Relaxed structures from a DFT study of these cases:
- an O vacancy with added H near the interface of Al2O3 on Al0.25Ga0.75N(0001)
- an O vacancy near the interface of Al2O3 on Al0.25Ga0.75N(0001)

They can include metastable forms and reference structures, such as a clean host or a free molecule. Learned potentials proposed many of the starting structures, and made any amorphous part.

A periodic cell (Al71Ga56H5N75O78, charge +2, net moment 1 μB), relaxed in r2SCAN:
285
Lattice="11.4785 0 0 -0.4415 11.47 0 -0.3357 -0.4538 23.5157" pbc="T T T"
N 3.485 0.884 0.02
N 5.57 3.177 0.039
N 2.521 4.002 0.132
N 10.94 4.796 0.131
N 7.832 5.494 0.068
N 0.796 10.087 0.065
N 0.349 1.682 0.201
N 8.715 2.398 0.157
N 4.703 6.291 0.206
N 6.91 8.591 0.188
N 6.529 0.162 0.319
N 1.726 7.08 0.285
N 10.03 7.843 0.333
N 3.938 9.325 0.26
N 9.108 10.92 0.338
Al 5.169 1.456 0.73
Ga 2.175 2.178 0.726
Ga 7.341 3.718 0.692
Ga 10.468 3.002 0.756
Ga 4.316 4.463 0.771
Ga 1.213 5.255 0.817
Ga 9.559 6.001 0.819
Ga 6.53 6.762 0.786
Ga 2.558 10.622 0.766
Ga 10.951 11.337 0.81
Al 8.275 0.718 0.885
Al 3.477 7.571 0.852
Ga 0.345 8.35 0.857
Ga 8.656 9.091 0.906
Al 5.657 9.835 0.864
N 5.167 1.39 2.676
N 2.149 2.164 2.702
N 10.509 2.966 2.711
N 7.391 3.724 2.693
N 4.312 4.488 2.731
N 6.516 6.796 2.743
N 3.393 7.557 2.74
N 2.548 10.664 2.728
N 8.233 0.679 2.766
N 1.234 5.301 2.768
N 9.604 6.011 2.775
N 0.386 8.303 2.801
N 8.717 9.087 2.824
N 5.654 9.889 2.752
N 10.943 11.367 2.753
Al 6.496 0.179 3.342
Al 3.439 0.928 3.335
Ga 0.362 1.693 3.348
Ga 8.728 2.47 3.35
Ga 5.632 3.188 3.318
Ga 2.545 3.97 3.339
Ga 10.944 4.743 3.377
Ga 7.824 5.499 3.36
Ga 4.746 6.28 3.353
Al 1.679 7.043 3.374
Ga 10.061 7.805 3.385
Ga 6.943 8.577 3.406
Ga 3.865 9.361 3.35
Ga 0.804 10.113 3.393
Ga 9.158 10.889 3.391
N 6.519 0.169 5.249
N 3.407 0.891 5.257
N 0.315 1.714 5.311
N 8.781 2.468 5.315
N 5.644 3.206 5.284
N 2.548 3.969 5.297
N 10.929 4.7 5.348
N 7.809 5.54 5.325
N 4.796 6.309 5.318
N 1.67 7.033 5.275
N 10.031 7.836 5.349
N 3.843 9.382 5.31
N 0.827 10.124 5.344
N 6.986 8.558 5.364
N 9.17 10.833 5.353
Ga 8.282 0.674 5.918
Ga 5.176 1.421 5.897
Ga 2.1 2.185 5.934
Al 10.505 2.945 5.928
Ga 7.414 3.723 5.903
Ga 4.322 4.5 5.883
Ga 1.233 5.25 5.928
Ga 9.607 6.019 5.91
Al 6.528 6.806 5.904
Ga 3.433 7.577 5.913
Ga 0.355 8.324 5.917
Al 8.725 9.085 5.928
Ga 5.635 9.861 5.919
Al 2.553 10.628 5.92
Ga 11.389 -0.088 5.95
N 10.505 2.886 7.845
N 4.283 4.49 7.837
N 6.538 6.81 7.806
N 8.738 9.097 7.845
N 2.574 10.602 7.828
N -0.057 -0.061 7.92
N 8.285 0.7 7.889
N 5.167 1.433 7.858
N 2.065 2.222 7.922
N 7.443 3.69 7.871
N 1.274 5.22 7.915
N 9.627 6.003 7.881
N 3.443 7.618 7.879
N 0.365 8.312 7.874
N 5.596 9.863 7.886
Al 8.757 2.44 8.444
Ga 5.632 3.221 8.425
Ga 10.946 4.688 8.434
Ga 7.825 5.512 8.423
Ga 4.767 6.292 8.408
Ga 10.074 7.813 8.442
Ga 6.506 0.182 8.505
Ga 3.401 0.917 8.501
Al 0.341 1.679 8.525
Al 2.587 3.96 8.467
Ga 1.69 7.045 8.49
Ga 6.954 8.604 8.468
Al 3.862 9.377 8.47
Ga 0.816 10.092 8.518
Ga 9.194 10.889 8.491
N 8.79 2.459 10.338
N 4.792 6.276 10.34
N 5.619 3.259 10.377
N 2.672 3.972 10.389
N 10.924 4.663 10.432
N 7.822 5.525 10.416
N 10.089 7.778 10.416
N 3.861 9.417 10.376
N 6.465 0.195 10.482
N 3.374 0.886 10.481
N 0.313 1.679 10.485
N 1.71 7.023 10.483
N 6.933 8.687 10.466
N 0.85 10.039 10.493
N 9.213 10.884 10.454
Ga 9.612 5.993 10.82
Ga 7.416 3.683 10.882
Ga 1.271 5.194 10.889
Ga 3.513 7.6 10.942
Ga 5.125 1.505 11.022
Al 10.468 2.912 11.037
Al 4.4 4.554 10.967
Ga 6.509 6.86 11.047
Ga 8.765 9.107 10.98
Al 5.574 9.92 11.037
Ga 8.281 0.683 11.059
Ga 2.094 2.223 11.054
Ga 0.37 8.256 11.133
Al 2.549 10.598 11.1
Ga -0.05 -0.174 11.155
H 8.284 0.778 12.596
O 4.768 4.77 12.734
O 1.155 4.99 12.722
O 7.387 3.52 12.77
O 3.956 7.487 12.753
O 9.152 8.926 12.795
O 5.283 9.919 12.789
O 4.759 2.026 12.857
O 10.404 2.974 12.866
H 8.02 5.38 12.931
O 2.56 10.774 12.892
O 1.879 2.421 12.983
O 0.228 7.868 13.047
O -0.236 10.768 12.972
O 8.734 6.017 13.133
Al 5.7 3.396 13.627
Al 0.514 3.552 13.659
Al 8.322 7.715 13.68
Al 8.775 2.828 13.766
Al 3.994 6.018 13.775
Al 0.814 6.36 13.801
Al 5.139 8.404 13.816
Al 10.673 9.263 13.917
Al 4.086 10.834 13.889
Al 3.329 2.196 13.981
Al 1.153 11.189 14.163
O 8.702 1.256 14.626
O -0.425 5.33 14.568
O 2.423 6.203 14.626
O 6.964 8.505 14.597
O 5.569 0.41 14.848
O 4.146 3.577 14.835
O 5.155 6.812 14.822
O 3.151 0.666 14.94
O 4.16 9.381 14.946
Al 9.295 5.649 14.994
O 9.576 7.536 14.99
O 0.46 0.811 15.06
O 6.687 2.889 15.064
O 9.008 3.902 15.102
O 0.729 9.666 15.094
O 9.469 10.177 15.075
Al 10.188 0.438 15.261
Al 7.066 1.081 15.449
O 0.884 3.364 15.391
O 7.479 5.791 15.598
Al 7.987 9.556 15.808
Al 6.497 7.205 16.019
Al 7.444 4.07 16.242
Al -0.085 4.73 16.32
Al 4.558 0.782 16.392
Al 2.344 6.383 16.407
O 7.247 10.99 16.406
Al 0.564 1.936 16.565
Al 4.314 3.877 16.595
O 2.483 8.126 16.725
Al 3.987 9.072 16.657
O 10.321 1.281 16.775
O 9.739 5.689 16.829
O 0.706 6.198 16.778
Al 0.954 9.129 16.763
O 7.942 8.159 16.897
Al 9.629 7.478 16.968
O 6.194 1.369 17.055
O 3.807 2.27 17.122
O 5.282 7.925 17.192
O 5.896 4.39 17.25
O 3.238 5.138 17.264
O 10.762 8.813 17.284
O 3.963 10.713 17.34
O -0.197 3.416 17.539
O 8.482 3.691 17.689
Al 7.174 0.286 17.953
O 1.52 1.324 17.986
Al 9.62 2.382 17.954
O 1.541 9.819 18.341
O 8.503 1.106 18.645
Al 9.055 5.231 18.584
Al 3.256 2.24 18.819
O 9.693 7.126 18.846
Al 5.058 7.579 18.944
Al 10.273 9.244 18.985
Al 1.52 -0.074 19.108
Al 5.863 4.537 19.089
O 5.904 10.718 19.109
O 2.093 3.605 19.189
O 3.732 8.748 19.198
O 8.666 10.021 19.182
O -0.639 10.944 19.188
Al 0.271 3.386 19.345
Al 2.902 5.233 19.255
O 4.624 5.918 19.287
O 1.66 6.57 19.319
Al 4.092 10.596 19.262
O 3.385 0.535 19.487
O 10.562 2.076 19.48
O 4.764 3.178 19.533
O 10.637 4.861 19.466
Al 1.93 8.375 19.506
Al 9.847 0.409 19.582
O 7.507 5.125 19.576
Al -0.205 6.584 19.699
Al 7.106 9.606 19.737
O 6.491 8.014 19.787
O 0.104 8.431 19.935
O 1.573 -0.349 21.023
O 6.702 1.998 21.214
O 0.535 3.551 21.217
O 3.019 5.052 21.172
O 3.971 10.523 21.193
O 9.28 0.527 21.296
O 2.042 8.585 21.324
O 3.38 2.21 21.438
Al 5.208 2.843 21.435
O 5.771 4.678 21.403
O 8.925 3.77 21.471
Al 7.574 5.045 21.525
O 10.794 6.288 21.453
O 7.23 9.669 21.501
Al 3.163 0.381 21.564
O 8.002 6.842 21.602
O 4.806 7.56 21.577
O 10.011 9.197 21.612
Al 0.466 9.517 21.637
Al 10.578 4.466 21.745
Al 8.317 2.04 21.778
Al 2.223 3.565 21.771
Al 6.61 7.989 21.762
Al 4.448 5.814 21.858
Al 3.653 8.918 21.919
Al 9.61 7.461 22.024
Al 8.739 10.395 22.038
H 0.007 1.204 22.695
H 6.224 -0.31 22.809
H 1.357 6.644 22.779

A periodic cell (Al71Ga56H5N75O78, charge +2, net moment 1 μB), relaxed in r2SCAN:
285
Lattice="11.4785 0 0 -0.4415 11.47 0 -0.3357 -0.4538 23.5157" pbc="T T T"
N 3.501 0.89 0.024
N 2.532 3.999 0.128
N 10.939 4.786 0.11
N 7.837 5.489 0.073
N 0.797 10.089 0.059
N 0.364 1.677 0.204
N 8.722 2.391 0.177
N 4.702 6.289 0.211
N 6.916 8.579 0.188
N 6.536 0.142 0.34
N 1.729 7.077 0.277
N 10.034 7.843 0.32
N 3.943 9.328 0.252
N 9.111 10.919 0.339
N 5.608 3.16 0.467
Ga 2.183 2.175 0.747
Al 5.159 1.357 0.827
Ga 10.488 2.995 0.764
Ga 7.441 3.741 0.783
Ga 4.268 4.516 0.838
Ga 1.204 5.255 0.812
Ga 9.573 6.006 0.817
Ga 6.538 6.759 0.801
Ga 2.554 10.614 0.767
Ga 10.954 11.334 0.819
Al 8.282 0.707 0.91
Al 3.475 7.579 0.856
Ga 0.347 8.35 0.855
Ga 8.662 9.087 0.91
Al 5.665 9.812 0.877
N 5.167 1.361 2.736
N 2.156 2.162 2.714
N 10.517 2.961 2.713
N 7.414 3.723 2.75
N 3.395 7.553 2.741
N 2.549 10.661 2.727
N 8.238 0.672 2.783
N 4.307 4.49 2.775
N 1.235 5.296 2.761
N 9.61 6.009 2.769
N 6.52 6.788 2.751
N 0.39 8.298 2.795
N 8.721 9.081 2.824
N 5.659 9.877 2.76
N 10.947 11.363 2.759
Al 6.511 0.157 3.381
Al 3.429 0.915 3.373
Ga 0.364 1.688 3.368
Ga 8.749 2.455 3.39
Ga 5.639 3.181 3.353
Ga 2.532 3.967 3.373
Ga 10.946 4.74 3.392
Ga 7.837 5.51 3.394
Ga 4.752 6.292 3.385
Al 1.679 7.038 3.384
Ga 10.068 7.801 3.396
Ga 6.952 8.57 3.425
Ga 3.866 9.357 3.366
Ga 0.805 10.104 3.406
Ga 9.165 10.877 3.411
N 6.526 0.16 5.271
N 3.403 0.885 5.278
N 0.316 1.713 5.322
N 8.79 2.462 5.338
N 5.647 3.202 5.303
N 2.544 3.968 5.316
N 10.93 4.697 5.35
N 7.814 5.539 5.338
N 4.799 6.309 5.334
N 1.668 7.026 5.281
N 10.034 7.83 5.346
N 3.844 9.378 5.316
N 6.991 8.551 5.373
N 0.829 10.116 5.35
N 9.174 10.825 5.362
Ga 8.29 0.666 5.946
Ga 5.179 1.414 5.92
Ga 7.421 3.723 5.933
Ga 4.323 4.498 5.906
Ga 9.613 6.017 5.935
Al 6.535 6.801 5.933
Ga 3.428 7.573 5.931
Ga 0.349 8.317 5.943
Ga 5.637 9.851 5.942
Al 2.552 10.619 5.94
Ga -0.086 -0.093 5.966
Ga 2.098 2.181 5.96
Al 10.512 2.949 5.961
Ga 1.224 5.249 5.962
Al 8.733 9.074 5.952
N 4.281 4.488 7.848
N 6.543 6.803 7.822
N 2.573 10.595 7.839
N -0.053 -0.06 7.923
N 8.29 0.696 7.902
N 5.17 1.43 7.87
N 2.067 2.219 7.934
N 10.509 2.897 7.87
N 7.449 3.69 7.885
N 1.26 5.218 7.937
N 9.626 6.001 7.878
N 3.441 7.614 7.886
N 0.354 8.304 7.892
N 8.748 9.084 7.855
N 5.596 9.859 7.894
Ga 5.639 3.222 8.44
Ga 4.77 6.292 8.422
Ga 6.511 0.179 8.521
Ga 3.402 0.912 8.514
Al 0.34 1.679 8.542
Al 8.76 2.438 8.468
Al 2.582 3.961 8.483
Ga 10.919 4.71 8.509
Ga 7.848 5.513 8.473
Ga 1.686 7.044 8.51
Ga 10.066 7.783 8.507
Ga 6.962 8.602 8.483
Al 3.862 9.37 8.483
Ga 0.81 10.085 8.532
Ga 9.201 10.878 8.502
N 4.791 6.279 10.348
N 8.793 2.454 10.353
N 5.62 3.256 10.379
N 2.669 3.973 10.396
N 7.823 5.524 10.428
N 3.86 9.409 10.382
N 9.218 10.877 10.449
N 6.47 0.188 10.493
N 3.377 0.881 10.486
N 0.316 1.673 10.491
N 10.894 4.69 10.488
N 1.708 7.023 10.492
N 10.071 7.749 10.457
N 6.933 8.672 10.455
N 0.847 10.037 10.497
Ga 7.422 3.696 10.908
Ga 1.254 5.193 10.891
Ga 5.132 1.503 11.023
Al 10.476 2.92 11.037
Al 4.403 4.551 10.966
Ga 6.524 6.839 10.995
Ga 3.507 7.595 10.961
Ga 8.767 9.103 10.988
Al 5.583 9.905 11.03
Ga 8.292 0.677 11.072
Ga 2.094 2.22 11.056
Ga 0.35 8.252 11.134
Al 2.546 10.591 11.097
Ga -0.056 -0.183 11.168
Ga 9.557 5.997 11.152
H 8.344 0.695 12.608
H 6.687 7.128 12.63
O 7.367 3.352 12.746
O 4.809 4.774 12.718
O 1.209 4.995 12.729
O 3.949 7.458 12.768
O 9.08 8.96 12.813
O 5.287 9.886 12.78
O 4.746 2.017 12.855
O 10.435 2.969 12.865
O 2.556 10.762 12.888
O 1.874 2.417 12.985
O 8.984 6.098 13
O 0.241 7.882 13.046
O -0.255 10.744 12.984
Al 5.721 3.384 13.591
Al 8.287 7.638 13.605
Al 8.8 2.825 13.717
Al 0.534 3.566 13.657
Al 3.998 5.981 13.789
Al 0.849 6.38 13.776
Al 5.148 8.374 13.814
Al 10.614 9.217 13.931
Al 4.094 10.814 13.86
Al 3.326 2.194 13.97
Al 1.139 11.161 14.156
O 8.705 1.279 14.63
O -0.356 5.346 14.577
O 6.956 8.504 14.608
O 2.425 6.209 14.651
O 5.585 0.396 14.817
O 4.118 3.624 14.783
Al 9.348 5.67 14.79
O 3.159 0.659 14.929
O 5.13 6.798 14.852
O 4.152 9.371 14.929
O 9.04 3.923 15.037
O 9.613 7.593 14.972
O 0.456 0.799 15.065
O 6.663 2.912 15.078
O 0.737 9.658 15.109
O 9.468 10.185 15.092
Al 10.179 0.435 15.254
Al 7.066 1.101 15.429
O 0.871 3.357 15.397
O 7.534 5.846 15.437
Al 7.978 9.539 15.775
Al 6.515 7.207 15.981
Al 7.512 4.136 16.129
Al 4.562 0.76 16.336
Al -0.114 4.738 16.317
Al 2.332 6.373 16.422
O 7.251 10.986 16.39
Al 0.536 1.936 16.535
Al 4.34 3.9 16.526
Al 3.986 9.063 16.63
O 10.31 1.269 16.784
O 9.727 5.688 16.788
O 2.48 8.117 16.759
Al 0.959 9.141 16.77
O 0.714 6.154 16.864
Al 9.639 7.476 16.9
O 7.949 8.149 16.893
O 6.174 1.354 17.041
O 3.805 2.28 17.014
O 5.927 4.517 17.111
O 5.297 7.947 17.183
O 3.253 5.124 17.267
O 10.775 8.805 17.292
O 3.946 10.709 17.324
O -0.216 3.409 17.539
O 8.464 3.706 17.646
Al 7.172 0.274 17.92
Al 9.598 2.389 17.942
O 1.528 1.318 17.967
O 1.549 9.836 18.359
Al 9.063 5.252 18.54
Al 3.117 2.195 18.626
O 8.471 1.124 18.653
O 9.7 7.115 18.833
Al 5.893 4.639 18.9
Al 5.064 7.611 18.923
Al 10.259 9.228 18.977
Al 1.503 -0.079 19.129
O 5.896 10.732 19.102
O 2.091 3.587 19.173
Al 2.918 5.226 19.216
O 3.735 8.759 19.217
O 8.658 10.033 19.186
Al 4.08 10.609 19.232
O -0.648 10.941 19.213
O 4.798 3.247 19.318
Al 0.256 3.386 19.336
O 4.646 5.944 19.259
O 1.676 6.564 19.342
O 3.396 0.592 19.482
O 10.554 2.069 19.476
O 10.619 4.847 19.48
O 7.494 5.131 19.549
Al 1.934 8.373 19.505
Al 9.823 0.41 19.576
Al -0.2 6.58 19.682
Al 7.095 9.621 19.739
O 6.488 8.025 19.793
O 0.104 8.43 19.934
O 1.597 -0.316 21.03
Al 5.186 2.896 21.014
O 3.047 5.035 21.138
O 0.555 3.544 21.211
O 3.978 10.538 21.18
O 9.23 0.535 21.293
O 2.043 8.603 21.323
O 6.602 1.997 21.356
O 5.745 4.621 21.44
O 10.791 6.282 21.444
O 3.524 2.266 21.481
O 8.894 3.749 21.462
Al 7.554 5.03 21.517
O 7.221 9.671 21.506
Al 3.211 0.405 21.564
O 7.993 6.824 21.598
O 4.807 7.547 21.586
O 10.004 9.2 21.608
Al 0.468 9.529 21.629
Al 10.571 4.456 21.714
Al 8.278 2.035 21.808
Al 2.25 3.571 21.767
Al 6.61 7.986 21.758
Al 4.45 5.803 21.864
Al 3.66 8.924 21.905
Al 9.607 7.456 22.01
Al 8.731 10.396 22.039
H 0.027 1.201 22.698
H 6.212 -0.314 22.83
H 1.355 6.647 22.772

A periodic cell (Al71Ga56H5N75O78, charge +3), relaxed in r2SCAN:
285
Lattice="11.4785 0 0 -0.4415 11.47 0 -0.3357 -0.4538 23.5157" pbc="T T T"
N 3.496 0.893 0.027
N 2.532 4.001 0.132
N 10.937 4.791 0.112
N 7.834 5.493 0.1
N 0.795 10.093 0.061
N 0.357 1.682 0.205
N 8.714 2.398 0.184
N 4.702 6.289 0.222
N 6.913 8.584 0.195
N 6.531 0.15 0.343
N 1.726 7.08 0.279
N 10.03 7.845 0.327
N 3.94 9.33 0.254
N 9.108 10.922 0.341
N 5.604 3.168 0.429
Ga 2.18 2.177 0.74
Al 5.161 1.388 0.81
Ga 10.482 3.002 0.759
Ga 7.402 3.732 0.759
Ga 4.286 4.497 0.818
Ga 1.205 5.257 0.806
Ga 9.572 6.009 0.817
Ga 6.533 6.765 0.799
Ga 2.553 10.619 0.764
Ga 10.952 11.336 0.815
Al 8.277 0.709 0.907
Al 3.472 7.582 0.854
Ga 0.345 8.354 0.852
Ga 8.66 9.091 0.909
Al 5.658 9.822 0.873
N 5.164 1.367 2.74
N 2.151 2.164 2.712
N 10.513 2.964 2.716
N 3.392 7.557 2.742
N 2.546 10.662 2.727
N 8.237 0.676 2.784
N 7.403 3.726 2.765
N 4.306 4.49 2.783
N 1.231 5.299 2.76
N 9.608 6.013 2.775
N 6.518 6.794 2.759
N 0.388 8.302 2.795
N 8.72 9.085 2.827
N 5.656 9.881 2.76
N 10.945 11.366 2.758
Ga 5.628 3.176 3.348
Al 6.508 0.159 3.374
Al 3.424 0.916 3.365
Ga 0.362 1.689 3.363
Ga 8.75 2.454 3.381
Ga 2.522 3.967 3.361
Ga 10.945 4.743 3.389
Ga 7.837 5.517 3.385
Ga 4.745 6.297 3.376
Al 1.676 7.042 3.38
Ga 10.069 7.808 3.392
Ga 6.95 8.58 3.421
Ga 3.863 9.362 3.361
Ga 0.804 10.108 3.402
Ga 9.166 10.882 3.406
N 6.523 0.163 5.27
N 3.403 0.887 5.275
N 0.314 1.714 5.32
N 8.785 2.467 5.338
N 5.647 3.205 5.306
N 2.546 3.97 5.311
N 10.93 4.7 5.349
N 7.815 5.537 5.337
N 4.797 6.308 5.33
N 1.666 7.029 5.279
N 10.034 7.832 5.346
N 3.843 9.379 5.314
N 0.827 10.118 5.348
N 6.99 8.555 5.372
N 9.173 10.828 5.36
Ga 8.287 0.666 5.939
Ga 5.175 1.413 5.917
Ga 7.419 3.724 5.933
Ga 4.32 4.501 5.905
Ga 9.615 6.021 5.932
Al 6.532 6.806 5.926
Ga 3.424 7.577 5.927
Ga 0.349 8.321 5.941
Al 8.732 9.078 5.948
Ga 5.634 9.853 5.937
Al 2.55 10.62 5.937
Ga -0.087 -0.09 5.963
Ga 2.098 2.181 5.956
Al 10.513 2.952 5.958
Ga 1.223 5.253 5.959
N 4.282 4.488 7.845
N 6.544 6.8 7.816
N 2.574 10.595 7.835
N -0.052 -0.062 7.922
N 8.291 0.694 7.898
N 5.171 1.429 7.867
N 2.068 2.218 7.929
N 10.508 2.895 7.868
N 7.451 3.689 7.885
N 1.261 5.216 7.933
N 9.626 6 7.875
N 3.443 7.612 7.88
N 0.355 8.303 7.889
N 8.749 9.083 7.854
N 5.599 9.858 7.891
Ga 5.638 3.221 8.442
Ga 4.77 6.291 8.423
Ga 6.511 0.177 8.516
Ga 3.401 0.911 8.515
Al 0.342 1.678 8.543
Al 8.763 2.436 8.466
Al 2.581 3.958 8.484
Ga 10.921 4.709 8.511
Ga 7.849 5.513 8.476
Ga 1.688 7.042 8.51
Ga 10.069 7.782 8.508
Ga 6.964 8.601 8.483
Al 3.862 9.369 8.482
Ga 0.813 10.084 8.534
Ga 9.204 10.877 8.497
N 4.794 6.276 10.346
N 8.793 2.445 10.355
N 5.621 3.254 10.375
N 2.67 3.97 10.393
N 7.825 5.521 10.427
N 3.862 9.407 10.378
N 9.222 10.872 10.447
N 6.472 0.187 10.489
N 3.377 0.88 10.483
N 0.317 1.67 10.489
N 10.894 4.687 10.485
N 1.711 7.021 10.487
N 10.074 7.744 10.455
N 6.934 8.669 10.451
N 0.849 10.033 10.495
Ga 7.421 3.694 10.911
Ga 1.256 5.191 10.894
Ga 5.128 1.503 11.028
Al 10.479 2.917 11.042
Al 4.403 4.549 10.971
Ga 6.524 6.834 11.003
Ga 3.509 7.593 10.963
Ga 8.768 9.097 10.991
Al 5.582 9.9 11.032
Ga 8.291 0.67 11.058
Ga 2.095 2.219 11.063
Ga 0.354 8.248 11.139
Al 2.548 10.588 11.1
Ga -0.049 -0.185 11.174
Ga 9.559 5.993 11.161
H 8.347 0.64 12.603
H 6.69 7.12 12.627
O 7.367 3.341 12.742
O 4.812 4.773 12.718
O 1.212 4.996 12.727
O 3.956 7.459 12.765
O 9.087 8.954 12.809
O 5.289 9.889 12.778
O 4.744 2.017 12.851
O 10.433 2.971 12.864
O 2.558 10.759 12.886
O 1.873 2.419 12.985
O 8.985 6.092 13.002
O 0.245 7.877 13.042
O -0.252 10.742 12.982
Al 5.721 3.379 13.598
Al 8.297 7.636 13.613
Al 8.799 2.835 13.725
Al 0.532 3.572 13.664
Al 4.004 5.984 13.789
Al 0.854 6.379 13.782
Al 5.153 8.377 13.818
Al 10.622 9.214 13.937
Al 4.093 10.816 13.864
Al 3.324 2.192 13.973
Al 1.143 11.158 14.161
O 8.705 1.266 14.595
O -0.352 5.334 14.572
O 2.432 6.207 14.65
O 6.963 8.503 14.604
O 5.586 0.4 14.815
O 4.127 3.614 14.786
Al 9.353 5.666 14.8
O 3.161 0.654 14.928
O 5.137 6.8 14.85
O 4.156 9.372 14.93
O 9.045 3.92 15.047
O 9.622 7.589 14.97
O 0.46 0.795 15.068
O 6.678 2.909 15.074
O 0.736 9.651 15.105
O 9.47 10.184 15.087
Al 10.182 0.435 15.246
Al 7.07 1.096 15.427
O 0.878 3.355 15.4
O 7.537 5.844 15.442
Al 7.981 9.541 15.775
Al 6.519 7.207 15.983
Al 7.511 4.135 16.136
Al 4.565 0.761 16.341
Al -0.107 4.738 16.32
Al 2.338 6.375 16.422
O 7.258 10.991 16.388
Al 0.537 1.937 16.537
Al 4.336 3.898 16.53
Al 3.991 9.064 16.631
O 10.3 1.285 16.767
O 9.734 5.687 16.786
O 2.486 8.118 16.758
Al 0.962 9.135 16.77
O 0.716 6.164 16.85
Al 9.643 7.475 16.903
O 7.954 8.15 16.89
O 6.178 1.356 17.038
O 3.807 2.279 17.024
O 5.924 4.507 17.116
O 5.3 7.945 17.185
O 3.251 5.123 17.271
O 10.775 8.806 17.292
O 3.95 10.709 17.326
O -0.212 3.413 17.544
O 8.464 3.71 17.653
Al 7.173 0.276 17.921
Al 9.598 2.392 17.943
O 1.527 1.323 17.971
O 1.548 9.833 18.359
Al 9.066 5.252 18.541
Al 3.124 2.196 18.64
O 8.473 1.122 18.654
O 9.699 7.107 18.832
Al 5.889 4.626 18.906
Al 5.065 7.606 18.924
Al 10.263 9.237 18.973
Al 1.505 -0.079 19.127
O 5.898 10.729 19.102
O 2.093 3.588 19.184
Al 2.916 5.228 19.221
O 3.736 8.757 19.223
O 8.661 10.031 19.198
Al 4.082 10.607 19.234
O -0.648 10.946 19.206
O 4.801 3.239 19.345
Al 0.258 3.383 19.339
O 4.646 5.939 19.266
O 1.672 6.564 19.342
O 3.393 0.586 19.485
O 10.551 2.071 19.477
O 10.617 4.844 19.494
Al 1.933 8.373 19.506
Al 9.824 0.411 19.579
O 7.491 5.129 19.552
Al -0.202 6.583 19.686
Al 7.094 9.619 19.741
O 6.487 8.022 19.8
O 0.1 8.433 19.937
O 1.592 -0.319 21.032
Al 5.182 2.894 21.055
O 3.044 5.038 21.147
O 0.551 3.541 21.218
O 3.977 10.538 21.184
O 9.236 0.537 21.3
O 6.612 1.99 21.343
O 2.039 8.6 21.326
O 10.791 6.287 21.45
O 3.506 2.26 21.477
O 8.89 3.754 21.47
O 5.75 4.627 21.452
Al 7.553 5.032 21.493
O 7.219 9.669 21.511
Al 3.205 0.403 21.56
O 7.989 6.819 21.611
O 4.805 7.547 21.596
O 10.003 9.2 21.618
Al 0.465 9.528 21.627
Al 10.569 4.462 21.706
Al 8.284 2.037 21.805
Al 2.245 3.571 21.764
Al 6.605 7.985 21.757
Al 4.449 5.805 21.868
Al 3.657 8.924 21.903
Al 9.606 7.458 22.014
Al 8.729 10.396 22.039
H 0.02 1.207 22.698
H 6.207 -0.305 22.832
H 1.353 6.652 22.773
